Computed values

Crystal; Symmetry; Case; Method; Result
orthorhombic perovskite sodium manganese trifluoride; -; -; r2SCAN+U; "mean phonon frequency ⟨ω⟩ for Na atoms 177 1/cm; mean phonon frequency ⟨ω⟩ for Mn atoms 209 1/cm; mean phonon frequency ⟨ω⟩ for F atoms 247 1/cm"
Ge; P43212; electrons; HSE06+SOC; "absolute Seebeck coefficient S(T = 900 K) at doping level N = 1e+18 cm⁻³ -527 μV K⁻¹; absolute Seebeck coefficient S(T = 900 K) at doping level N = 1e+19 cm⁻³ -378 μV K⁻¹; absolute Seebeck coefficient S(T = 900 K) at doping level N = 1e+20 cm⁻³ -227 μV K⁻¹; absolute Seebeck coefficient S(T = 900 K) at doping level N = 1e+21 cm⁻³ -125 μV K⁻¹"